[PET-OMAD-S (machine-learned potential)] BaGe₂PdSi (#107): E_f = -0.60 eV per atom
[rVV10] Cu₃NiPt₄ (#123), +3% uniaxial deformation along [100]: V/N = 14.2 Å³/atom
[PBEsol] O₄TiZr (#113), +1% uniaxial deformation along [001]: reciprocal of the direction-averaged inverse hole effective mass = 2.227 mₑ, strain-induced change in total energy = 1.256 meV atom⁻¹, σ (uniaxial, tension positive) = 3.642 GPa
[OFR2] Se₈Sn₃Ta (#164): calculated bandgap energy = 0.00 eV
[PET-OMat-S (machine-learned potential)] Co₉CuFe₂ (#123): C44 = 114.3 GPa, ν (Hill average) = 0.320, polycrystalline longitudinal sound velocity = 5.681 km/s, polycrystalline transverse sound velocity = 2.921 km/s, Debye temperature from elastic wave velocities = 436.9 K
[PBEsol] Al₄CuRu (#12), +3% strain along the [100] axis, no transverse cell relaxation: calculated bandgap energy = 0.00 eV
[MACE-MPA-0+D3(BJ) (machine-learned potential)] BaSc2HfO6 (P4/mmm): E_f = -3.10 eV per atom
[HSE06] N₆ScTi₅ (#12), external pressure of 4 GPa: calculated bandgap energy = 0.00 eV